Calculated properties

Ca2OTe (space group #129)
functional: DFT (LDA)
m_e*: 0.32 m0

Si2TeS3 (space group #5)
functional: DFT-PBEsol
m_e*: 0.47 m0

LiCd2AlO4 (space group #121)
functional: DFT-PBEsol
m_e*: 0.27 m0

Li2AcBSe2S2 (space group #42)
functional: r2SCAN+D3(BJ)-ATM
m_e*: 0.42 m0

Pb2HfTiO6 (space group Cm)
functional: SCAN+rVV10
m_e*: 0.38 m0

Cs2PdClBr3 (space group #38)
functional: BLYP
remark: doubtful
m_e*: 1.66 m0

K2CdSiO4 (space group I-4)
functional: vdW-DF3-opt2
m_e*: 0.46 m0

NaLiS (space group #129)
functional: DFT (LDA)
m_e*: 0.31 m0

CdHgZn2Te4 (space group #8)
functional: GLLB-SC
m_e*: 0.05 m0

CsKScBiS4 (space group #10)
functional: DFT-r2SCAN
remark: doubtful
m_e*: 0.81 m0

AgGa5S4Se4 (space group #111)
functional: r2SCAN+D3(BJ)-ATM
m_e*: 0.21 m0

NaBr3 (space group #2)
functional: DFT-PBEsol
remark: doubtful: it relaxed to a cell whose proportions differ from the given one's by over 8%
m_e*: 0.25 m0

Al2Ga2GeSb2Te (space group #5)
functional: MS0
m_e*: 0.17 m0

BaSrSeSO8 (space group P3m1)
functional: r2SCAN+D3(BJ)-ATM
m_e*: 0.68 m0

LiFeI4 (space group #82)
functional: DFT-r2SCAN
remark: not the ground state
m_e*: 3.05 m0

NaLiGeF6 (space group #149)
functional: DFT-PBEsol
m_e*: 0.72 m0

SrSeS (space group #63)
functional: rev-vdW-DF2
remark: doubtful: two programs disagree under rev-vdW-DF2
m_e*: 0.44 m0

K3TaSe3S (space group #8)
functional: HSEsol
remark: doubtful
m_e*: 2.11 m0

Gd3Cu2AgO6 (space group C2/m)
functional: DFT-HSE06
remark: doubtful
m_e*: 0.63 m0

BaZnOTe (space group #186)
functional: MS0
m_e*: 0.19 m0

HfZr3F8 (space group R3m)
functional: rVV10
m_e*: 1.08 m0

AlGaV2O8 (space group #8)
functional: HSE12
remark: doubtful
m_e*: 2.14 m0

GaAl4As5 (space group #119)
functional: DFT-PBEsol
remark: doubtful
m_e*: 0.32 m0

Mg3Hf2ZrO9 (space group #65)
functional: DFT-PBEsol
m_e*: 0.30 m0

Sr3SSe2 (space group P-3m1)
functional: DFT-PBEsol
m_e*: 0.38 m0

YScInN3 (space group #156)
functional: DFT (LDA)
m_e*: 0.47 m0

AgZnSO4F (space group #15)
functional: optB88-vdW
m_e*: 0.47 m0

SrCuO6I (space group #149)
functional: PBEsol+SOC
m_e*: 2.13 m0

In5P2As2Sb (space group #44)
functional: mTASK
m_e*: 0.05 m0

K2Na2SiO4 (space group #12)
functional: SCAN
m_e*: 0.40 m0

SrZnO2 (space group #152)
functional: DFT-r2SCAN
m_e*: 0.38 m0

Bi2S2Se (space group #71)
functional: DFT (LDA)
remark: doubtful
m_e*: 0.16 m0